Simulation summary

tetragonal Cu2RhSc [I4/mmm] was studied in DFT (r2SCAN), where its density of electronic states at εF equals 0.27 per eV per atom. Within DFT (r2SCAN), alpha-dicobalt silicide is found to have a density of electronic states at εF of 0.47 per eV per atom. Within DFT (r2SCAN), tetragonal AlAuLa2 [P4/mmm] is found to have a density of electronic states at εF of 0.79 per eV per atom. monoclinic ZnAuCa3 [C2/m] was studied in DFT (r2SCAN), where its density of electronic states at εF equals 0.68 per eV per atom.